{"formula": "Bi2Te2S", "sg": "P-3c1", "xc": "rev-vdW-DF2", "net magnetization [μ_B/atom]": 0.00}